Na3H2I, (100) film, about 9 Å thick (on the ordered crystal's own axes), with Ag for the outermost Na
functional: r2SCAN
E$_{vac}$ − E$_{VBM}$: 5.54 eV

(100)-oriented Cd$_{3}$Mg$_{2}$STe$_{4}$ surface in Imm2, 9.0 Å film
functional: HSEsol
E$_{vac}$ − E$_{VBM}$: 6.21 eV

(100)-oriented Cs$_{2}$Se$_{4}$TlV surface in I$\bar{4}$2m, 12.7 Å film
functional: PBEsol
E$_{vac}$ − E$_{VBM}$: 5.27 eV

As$_{2}$AuCs$_{3}$K$_{2}$, slab model of the (11$\bar{2}$0) surface, about 9 Å thick (on the ordered crystal's own axes), with Ag for the outermost Au
functional: HSE06
E$_{vac}$ − E$_{VBM}$: 2.57 eV

nickel(IV) oxide, two-dimensional crystal
functional: rev-vdW-DF2
E$_{vac}$ − E$_{VBM}$: 8.42 eV

(001)-oriented IrPTe surface in Pbca, 6.1 Å film
functional: HSE06
E$_{vac}$ − E$_{VBM}$: 5.55 eV

(001)-oriented AuCsSe$_{3}$ surface in C2/c, 7.1 Å film
functional: PBEsol
E$_{vac}$ − E$_{VBM}$: 4.85 eV

GeSi3 in P-4m2, (100) surface, 9.7 Å film, hydrogen-capped
functional: HSEsol
E$_{vac}$ − E$_{VBM}$: 4.96 eV

(010)-oriented AgCaLaTe$_{3}$ surface in P2$_{1}$/m, 10.8 Å film
functional: vdW-DF-cx
E$_{vac}$ − E$_{VBM}$: 4.67 eV

MgZn2WN4 in I-42m, (100) surface, 4.7 Å film
functional: HSE06
E$_{vac}$ − E$_{VBM}$: 6.02 eV

(11$\bar{2}$0)-oriented LuO$_{2}$Rb surface in P6$_{3}$/mmc, 8.5 Å film
functional: r2SCAN
E$_{vac}$ − E$_{VBM}$: 2.94 eV

(010)-oriented Cs$_{2}$F$_{4}$O$_{2}$W surface in C2/m, 6.1 Å film
functional: r2SCAN+rVV10
E$_{vac}$ − E$_{VBM}$: 5.53 eV

(10$\bar{1}$0)-oriented wurtzite lithium bromide surface, 7.2 Å film
functional: HSE06
E$_{vac}$ − E$_{VBM}$: 7.94 eV

MnTeMoO6, sheet
functional: r2SCAN
E$_{vac}$ − E$_{VBM}$: 6.44 eV

As$_{2}$GeTe$_{4}$ in R$\bar{3}$m, two-dimensional crystal, 2 layers
functional: LDA
E$_{vac}$ − E$_{VBM}$: 4.80 eV

KSrRhH6 in F-43m, (110) surface, 10.8 Å film
functional: mBEEF
E$_{vac}$ − E$_{VBM}$: 5.38 eV

(11$\bar{2}$0)-oriented Al$_{2}$As$_{2}$InN surface in P3m1, 7.7 Å film
functional: LDA
E$_{vac}$ − E$_{VBM}$: 5.50 eV

(100)-oriented I$_{5}$KNa$_{4}$ surface in Immm, 6.9 Å film
functional: r2SCAN
E$_{vac}$ − E$_{VBM}$: 5.57 eV

(100)-oriented GaNSr surface in P4/nmm, 3.8 Å film
functional: r2SCAN
E$_{vac}$ − E$_{VBM}$: 2.52 eV

Cu2HfSe3 in C2/m, (110) surface, 11.2 Å film
functional: HSE06
E$_{vac}$ − E$_{VBM}$: 5.95 eV

RbH2OF in Pnma, (010) surface, 6.2 Å film
functional: r2SCAN
E$_{vac}$ − E$_{VBM}$: 6.75 eV

(100)-oriented BaFMgP surface in P4/nmm, 8.6 Å film
functional: HISS+SOC
E$_{vac}$ − E$_{VBM}$: 4.24 eV

PtSSe in Cm, two-dimensional crystal, 1 layer
functional: r2SCAN+D3(BJ)
remark: doubtful
E$_{vac}$ − E$_{VBM}$: 6.64 eV

(11$\bar{2}$0)-oriented AuBa$_{2}$P surface in R3m, 4.6 Å film
functional: BEEF-vdW
E$_{vac}$ − E$_{VBM}$: 3.31 eV

(110)-oriented Ca$_{3}$Se$_{4}$Sn surface in P4/mmm, 14.7 Å film
functional: HSE03
E$_{vac}$ − E$_{VBM}$: 3.97 eV

(110)-oriented CdSn$_{4}$Te$_{5}$ surface in I4, 13.9 Å film
functional: TASK
E$_{vac}$ − E$_{VBM}$: 4.27 eV

(001)-oriented GeSn surface in Pmma, 6.2 Å film, hydrogen-capped
functional: r2SCAN
E$_{vac}$ − E$_{VBM}$: 5.08 eV

(010)-oriented Ga$_{3}$NP$_{2}$ surface in Imm2, 21.9 Å film
functional: HSEsol
E$_{vac}$ − E$_{VBM}$: 5.73 eV

Ba2InO3Cl in P4/nmm, (100) surface, 6.3 Å film
functional: HISS
E$_{vac}$ − E$_{VBM}$: 5.76 eV

MgCd2S3, (10-10) film, about 10 Å thick ({211} on the underlying cubic axes), with Mn for the outermost Cd
functional: HSE06
E$_{vac}$ − E$_{VBM}$: 5.90 eV

(100)-oriented Cd$_{2}$HgSSe$_{2}$ surface in I$\bar{4}$m2, 8.5 Å film
functional: PBEsol
E$_{vac}$ − E$_{VBM}$: 5.55 eV

(11$\bar{2}$0)-oriented KLuO$_{2}$ surface in R$\bar{3}$m, 10.1 Å film
functional: PBEsol
E$_{vac}$ − E$_{VBM}$: 3.60 eV